Computed values

RbLiNd2Mo4O16 [C2/c] was studied in r²SCAN, where its me* along b equals 8.0 mₑ and its electron effective mass in a direction tilted 3 degrees from the a axis equals 16 mₑ.
C12H10Cl2N6S2Zn [C2/c] was studied in r2SCAN+rVV10, where its me* along b equals 2.1 mₑ, its conduction-band effective mass at 9° from [101] equals 7.0 mₑ and its effective mass of electrons at an angle of 23° to the crystallographic c axis equals 20 mₑ.
NaPdPtO4 [Imma] was studied in r²SCAN, where its electron effective mass along [100] equals 1.2 mₑ, its electron m* (∥ c) equals 1.5 mₑ and its me* along b equals 1.6 mₑ.
Ca3Al2TiSi3O13F2 [P-1] was studied in r²SCAN, where its me* along b equals 0.78 mₑ and its effective electron mass along a* equals 7.9 mₑ.
Ag2CdSnSe4 [I-42m] was studied in r2SCAN+rVV10, where its in-plane electron effective mass m*ab equals 0.046 mₑ and its electron m* (∥ c) equals 0.078 mₑ.
Within r²SCAN, GdMoO5 [P2_1/c] is found to have a CB effective mass me* at 15° from the a* direction of 2.3 mₑ, an effective mass of electrons at an angle of 15° to the crystallographic c axis of 2.8 mₑ and a me* along b of 34 mₑ.
BaPtWO6 [P312] was studied in r²SCAN, where its in-plane electron effective mass m*ab equals 2.2 mₑ and its electron m* (∥ c) equals 34 mₑ.
rhombohedral NdOF [R-3m] was studied in r²SCAN, where its in-plane electron effective mass m*ab equals 0.82 mₑ.
C12H12Cl4N2Pd [P-1] was studied in r2SCAN+rVV10, where its electron effective mass at 25° from the b axis equals 0.52 mₑ, its conduction-band effective mass at 14° from [11−1] equals 2.0 mₑ and its conduction-band effective mass at 6° from [101] equals 3.5 mₑ.
PbO [Cmcm] was studied in r2SCAN+rVV10, where its electron effective mass along [100] equals 0.27 mₑ, its electron m* (∥ c) equals 0.44 mₑ and its me* along b equals 0.84 mₑ.
Ba2VO4 [P2_1/c] was studied in r2SCAN+U, where its me* along b equals 2.5 mₑ, its electron effective mass in a direction tilted 22 degrees from the a axis equals 15 mₑ and its electron effective mass at 22° from the normal to the ab plane equals 30 mₑ.
Within r²SCAN, KZn2(BO3)Cl2 [R32] is found to have an in-plane electron effective mass m*ab of 0.51 mₑ and an electron m* (∥ c) of 0.53 mₑ.